TiRuNiAl (P4mm)
functional: DFT-PBEsol
volume: 13.1 Å³ per atom

rhombohedral potassium niobium oxide (#160), (0001) in-plane biaxial strain of -1.5%
functional: DFT-PBEsol
strain normal to the (0001) plane: 1.004 %